Calculated properties

crystal, symmetry, system, method, result
(100)-oriented Al4Sb3As surface, P-43m, terminated by half a layer of Sb over 2 Al, r²SCAN+rVV10, "shift of the outer Sb atoms toward the vacuum, relative to the slab midplane 0.08 Å"
RbEr2Cu3S5, Cmcm, "(001) surface, ending in half a plane of RbCuS over S", r²SCAN, "shift of the outer Rb atoms toward the vacuum, relative to the slab midplane -0.10 Å; shift of the outer Cu atoms toward the vacuum, relative to the slab midplane -0.33 Å; shift of the outer S atoms toward the vacuum, relative to the slab midplane 0.11 Å"
(001)-oriented Ruddlesden–Popper Zr2Ba3O7 surface, -, terminated by O over Ba, r²SCAN, "shift of the outer O atoms toward the vacuum, relative to the slab midplane -0.03 Å"
(100)-oriented laurionite-type barium hydroxide iodide surface, -, terminated by I over O, r²SCAN+rVV10, "shift of the outer I atoms toward the vacuum, relative to the slab midplane -0.08 Å"
(10-11)-oriented Fe6LiGe4 surface, R-3m, terminated by half a layer of Li over FeGe, r²SCAN, "shift of the outer Li atoms toward the vacuum, relative to the slab midplane -0.15 Å"
(001)-oriented Ni2MgO4 surface, I41/amd, terminated by half a layer of Mg over 2 O, r²SCAN, "shift of the outer Mg atoms toward the vacuum, relative to the slab midplane -1.30 Å"
(010)-oriented Ti6N5 surface, C2/m, terminated by half a layer of Ti2N over Ti2N2, r²SCAN, "shift of the outer Ti atoms toward the vacuum, relative to the slab midplane -0.21 Å; shift of the outer N atoms toward the vacuum, relative to the slab midplane -0.07 Å"
Zn3BeO4, Pmn21, "(010) surface, ending in O over Zn", r²SCAN, "shift of the outer O atoms toward the vacuum, relative to the slab midplane -0.06 Å"
LuNiGa4, Cmcm, "(100) surface, ending in LuNiGa4 over LuNiGa4", r²SCAN, "shift of the outer Ni atoms toward the vacuum, relative to the slab midplane -0.08 Å; shift of the outer Lu atoms toward the vacuum, relative to the slab midplane -0.07 Å"
(111)-oriented TlMoO6P surface, Fddd, terminated by O over O and TlO, r²SCAN, "shift of the outer O atoms toward the vacuum, relative to the slab midplane 0.06 Å"
(100)-oriented YbSb2S4 surface, Pnma, terminated by S over YbS and Sb, r²SCAN, "shift of the outer S atoms toward the vacuum, relative to the slab midplane 0.01 Å"
(001)-oriented Ga2Ba3Sb4 surface, C2/m, terminated by Ba over Sb, r²SCAN+rVV10, "shift of the outer Ba atoms toward the vacuum, relative to the slab midplane -0.54 Å"
(10-1)-oriented MoCaSr2O6 surface, P21/c, terminated by O over O and O, r²SCAN, "shift of the outer O atoms toward the vacuum, relative to the slab midplane -0.32 Å"
(110)-oriented SnSr4Se5 surface, I4, terminated by half a layer of SnSe over SrSe, r²SCAN+rVV10, "shift of the outer Sn atoms toward the vacuum, relative to the slab midplane -0.26 Å; shift of the outer Se atoms toward the vacuum, relative to the slab midplane -0.05 Å"
(11-20)-oriented rhombohedral perovskite lanthanum aluminium oxide surface, -, terminated by 2 O over O, r²SCAN, "shift of the outer O atoms toward the vacuum, relative to the slab midplane -0.24 Å"
BaCr2As2, I4/mmm, "(103) surface, ending in Cr over As", r²SCAN, "shift of the outer Cr atoms toward the vacuum, relative to the slab midplane -0.19 Å"